Calculated properties

Compound & Symmetry & Method & Lowest zone-centre optic mode frequency (negative when imaginary) [cm^-1] \\
\hline
TaWMo3 & Cm & PET-OMAD-S (machine-learned potential) & 121.3 \\
La2Pd2Sn & P4/mbm & PBEsol & 50.86 \\
Y2GaTe & Cmcm & PBEsol & 53.73 \\
BaMgCu2 & R-3m & PBEsol & 63.05 \\
Ca2AgGaN & P2_1/m & MACE-MPA-0 (machine-learned potential) & 63.73 \\
TaNb2Mo3 & Amm2 & PBEsol & 125.9 \\
CoPt5 & Cmmm & MACE-MPA-0 (machine-learned potential) & 91.53 \\
YScSb2 & Pmmn & PBEsol & 60.21 \\
SrBeAsH & P3m1 & SevenNet-0 (machine-learned potential) & 104.7 \\
CoTi2Ge2 & P4/mbm & PBEsol & 70.46 \\
Au3Cu2 & I4/mmm & MACE-MPA-0 (machine-learned potential) & 52.55 \\
Fe3Ni7 & C2/m & PBEsol & 133.8 \\